{"compound": "HNMe2 adsorbed on α-cristobalite SiO2(101) with 4.9 Si-H per nm²", "system": "coverage 0.61 per nm², intact", "method": "r2SCAN+rVV10", "minimum N-Si distance between adsorbate N and surface Si [Å]": 2.26, "largest change in C-N bond length on adsorption [Å]": 0.012}
{"compound": "NH2(ads) on Si-terminated t-MoSi2(112) with preadsorbed Si (16.9 nm⁻²)", "system": "1.24 nm² cell", "method": "rev-vdW-DF2", "remark": "the surface itself rearranges; the layer rearranges into a lower form than its reference", "nearest surface Si distance from adsorbate N [Å]": 1.95}
{"compound": "SiC(CH3)(NCH3)2 on the Ni/Si-terminated NiSi(010) surface (b < a < c setting)", "method": "rev-vdW-DF2", "remark": "the surface itself rearranges; a pose that displaces a surface atom is lower", "nearest surface Si distance from adsorbate N [Å]": 1.75, "nearest surface Ni distance from adsorbate N [Å]": 2.12, "nearest surface Ni distance from adsorbate Si [Å]": 2.24, "nearest-neighbor distance from adsorbate Si to surface Si [Å]": 2.35, "longest C-N bond length in the adsorbate [Å]": 1.52, "intramolecular C–C bond length of the adsorbed species [Å]": 1.53}